DFT results

Within DFT (r2SCAN), ordered VW2.5Mo2.5 (C2/m) is found to have a bulk modulus B0 of 281 GPa.
Within DFT (r2SCAN), Cu4Zn2Ga3 (C2/m) is found to have a 3d orbital population per Cu atom (occupied states) of 9.7, a Cu 3d-band center vs. EF (occupied states) of -3.51 eV, a 3d orbital population per Zn atom (occupied states) of 10, a Zn 3d-band center vs. EF (occupied states) of -7.83 eV, a 4s orbital population per Ga atom (occupied states) of 1.4 and a Ga 4s-band center vs. EF (occupied states) of -6.60 eV.
BaNi2Al (Pmmn) was studied in DFT (r2SCAN), where its D(EF) equals 0.43 per eV per atom.
Within DFT (r2SCAN), K2CrHf2S6 (C2/m) is found to have a net magnetization of 0.0 μB per atom.
Li5TcO5 (C2/m) was studied in DFT (r2SCAN), where its Bader partial charge averaged over Li sites equals 0.89 e, its Bader partial charge averaged over Tc sites equals 2.34 e and its Bader partial charge averaged over O sites equals -1.36 e.
Sr2CaSe3 (Immm) was studied in r2SCAN+rVV10, where its average volume per atom equals 29 Å^3/atom.
Within r2SCAN+U+rVV10, TlNiFe2Cl8 (Cm) is found to have a μ_Ni of -1.64 Bohr magnetons.
Within r2SCAN+rVV10, ZrSnSe2S2 (Pmn21) is found to have a Zr-site Vzz of 6.59 ×10²¹ V/m², a zirconium electric field gradient (EFG) asymmetry parameter of 0.07, an absolute value of the nuclear quadrupole coupling constant of zirconium of 28.1 MHz, a highest nuclear quadrupole resonance frequency of zirconium of 8.41 MHz, a Sn-site Vzz of 8.65 ×10²¹ V/m² and a tin electric field gradient (EFG) asymmetry parameter of 0.10.
ScZrGa6 (P4/mmm) was studied in DFT (r2SCAN), where its average volume per atom equals 17 Å^3/atom.
NiIr4In5 (P4/mmm) was studied in DFT (r2SCAN), where its shortest Ni–In distance equals 2.71 Å and its shortest Ir–In distance equals 2.79 Å.
Within r2SCAN+rVV10, Tl2PuSnSe4 (P2/m) is found to have an average volume per atom of 29 Å^3/atom.
Within DFT (r2SCAN), CaRu4B4 (P42/n) is found to have a ρλ figure of merit along the worst transport axis of 22.0 ×10⁻¹⁶ Ω m².
Within r2SCAN+rVV10, Ca3Cu2Br8 (C2/m) is found to have an effective mass of holes in the b direction of 13 m_0 and an effective mass of holes at 2° to the a-axis of 20 m_0.
LiSrRuF6 (P312) was studied in DFT (r2SCAN), where its absolute value of the nuclear quadrupole coupling constant of strontium equals 36.2 MHz, its highest nuclear quadrupole resonance frequency of strontium equals 6.03 MHz, its Ru-site Vzz equals 20.0 ×10²¹ V/m², its ruthenium electric field gradient (EFG) asymmetry parameter equals 0.00, its absolute value of the nuclear quadrupole coupling constant of ruthenium equals 222 MHz and its highest nuclear quadrupole resonance frequency of ruthenium equals 66.6 MHz.
Y2B3C (Pmm2) was studied in DFT (r2SCAN), where its D(EF) equals 0.22 per eV per atom.
AmVSi2O7 (C2) was studied in r2SCAN+U shifted to the HSE06 gap, where its zero-frequency electronic refractive index equals 1.85, its electronic dielectric constant equals 3.41, its index of refraction at 589 nm equals 1.89, its zero-frequency electronic birefringence Δn(0) equals 0.094, its double refraction for 589 nm light equals 0.117 and its Vd equals 17.
C10H14Br2Ru (P-1) was studied in r2SCAN+rVV10, where its average volume of ruthenium atoms by Bader partitioning equals 15.1 Å³, its average volume of carbon atoms by Bader partitioning equals 9.1 Å³, its average volume of hydrogen atoms by Bader partitioning equals 6.6 Å³ and its average volume of bromine atoms by Bader partitioning equals 35.5 Å³.
Mg3Se2S (Immm) was studied in DFT (r2SCAN), where its shear modulus equals 49.5 GPa, its E-modulus equals 120 GPa, its Poisson's ratio equals 0.21, its crystallographic density Dx equals 3.73 g/cc, its inverse volume compressibility equals 70.0 GPa and its universal anisotropy factor AU equals 0.02.
Within hybrid DFT (HSE06), Na2CdGeS4 (I-4) is found to have a calculated minimum direct energy gap of 3.41 eV and a calculated band gap in the presence of spin-orbit coupling of 3.40 eV.
Ca3Pd7Cu2 (R-3m) was studied in DFT (r2SCAN), where its orbital-resolved DOS at EF for Ca 3d (eV⁻¹ per Ca atom) equals 0.12, its orbital-resolved DOS at EF for Pd 4d (eV⁻¹ per Pd atom) equals 0.35 and its orbital-resolved DOS at EF for Cu 3d (eV⁻¹ per Cu atom) equals 0.088.
Within DFT (r2SCAN), ScNb4C4 (I4/m) is found to have a Bader partial charge averaged over Sc sites of 1.57 e, a Bader partial charge averaged over Nb sites of 1.52 e and a Bader partial charge averaged over C sites of -1.91 e.
Within DFT (r2SCAN), Ca2CuIn (P4/mmm) is found to have a shortest Ca–Cu distance of 3.08 Å and a shortest Ca–In distance of 3.34 Å.
Within DFT (r2SCAN), Sc2RuPt (Fm-3m) is found to have a D(EF) of 0.23 per eV per atom.
ZrPtCu (I4mm) was studied in DFT (r2SCAN), where its CIE 1976 lightness equals 73, its a* value equals -1, its b* (CIELAB color) equals 6 and its CIELAB chroma equals 6.
CsCl-type ScCu was studied in DFT (r2SCAN), where its shortest Sc–Cu distance equals 2.80 Å.
BaSr2Cu2 (P4/mbm) was studied in DFT (r2SCAN), where its CIE 1976 lightness equals 81, its a* value equals 0.00, its b* (CIELAB color) equals 7 and its CIELAB chroma equals 7.
Within hybrid DFT (HSE06), Cs4RbKSb2 (P-6m2) is found to have a calculated energy band gap of 0.7 eV.
UO2(O2)·4H2O (C2/c) was studied in r2SCAN+rVV10, where its stiffness coefficient c46 equals -1.5 GPa.
Within DFT (r2SCAN), Nb5GaAs2 (I4/mcm) is found to have a real permittivity ε′ at 633 nm of 1.3 and an imaginary relative permittivity (2nk) at 633 nm of 26.
Within DFT (r2SCAN), KLiBe2F6 (C2/c) is found to have an energy above the ground-state hull of 14 meV/atom, a cohesive energy of 4.90 eV/atom and a crystallographic density Dx of 2.67 g/cc.
CaScAu4Ga2 (R-3m) was studied in DFT (r2SCAN), where its N(EF) with SOC equals 0.36 per eV per atom.
YCoIn4 (Pmma) was studied in DFT (r2SCAN), where its Y-site Vzz equals 5.58 ×10²¹ V/m², its yttrium electric field gradient (EFG) asymmetry parameter equals 0.63, its Co-site Vzz equals -1.72 ×10²¹ V/m², its cobalt electric field gradient (EFG) asymmetry parameter equals 0.29, its absolute value of the nuclear quadrupole coupling constant of cobalt equals 17.5 MHz and its highest nuclear quadrupole resonance frequency of cobalt equals 3.72 MHz.